Simulation summary

Task: estimate the N12-SX result for Mg₃ZnO₄ (space group Pm3̄m).
Answer: computed electronic band gap 4.19 eV

Q: What does HSE06 give for Mg2RhIn3 (space group R-3m)?
A: The computed electronic band gap is 0.00 eV.

Task: estimate the LDA result for Sc2Ge (space group P-3m1).
Answer: computed electronic band gap 0.00 eV

Q: What does PBEsol give for WPtCu (space group P6̄m2) (constrained to the NbPtCu lattice)?
A: The computed electronic band gap is 0.00 eV.

Q: What does TPSSh give for Ca2Hf3O8 (space group C2/m) (+1.5% shear strain between [100] and [010])?
A: The computed electronic band gap is 5.24 eV.

Q: What does GW (G₀W₀@r2SCAN) give for PCl₂Br (space group P1)?
A: The computed electronic band gap is 4.44 eV.

Q: What does HSE06 give for Be₅STe₄ (space group R3m) (-1% biaxial strain parallel to (101̄0))?
A: The computed electronic band gap is 2.30 eV.

Q: What does evGW0@r2SCAN give for CuAgCdGeS₂Te₂ (space group C2) (constrained to the CuAgCdSiS₂Te₂ lattice)?
A: The computed electronic band gap is 0.61 eV.